{"compound": "NbCuRhAl", "space_group": "P4mm", "method": "PET-MAD-S 1.6 (machine-learned potential)", "remark": "without LO-TO splitting", "highest optical phonon frequency at Γ [cm^-1]": 316}